First-principles data

- pristine Ru(0001) against a methylated amorphous SiO2 model of SiOCH bearing 2.8 Si-CH3 and 1.4 OH groups per nm², initial uptake of bis(2,4-dimethylpentadienyl)ruthenium after the inhibitor acetylacetone (enol) (100 Pa; a full layer wherever it stays), precursor supplied at 10 Pa: transition-state theory on rev-vdW-DF2//r²SCAN+rVV10 (no better than guessing on published processes) (remark: this method missed its lab check on sticking probabilities; first steps on ideal surfaces, not a film's selectivity; one patch of a glass that a learned potential made; the slab may have a lower form; this approach missed its lab check on selectivity; uptake on Ru(0001) may be too high; uptake on SiOCH may be too low) log10 of the uptake rate on Ru(0001) over that on SiOCH (150 °C) 0.7, log10 of the uptake rate on Ru(0001) over that on SiOCH (250 °C) 0.2, log10 of the uptake rate on Ru(0001) over that on SiOCH (350 °C) -0.2